With PET-OMAD-S (machine-learned potential), we obtain for antiperovskite Sc3AlC [Pm-3m] a volume of 17.8 Å³ per atom.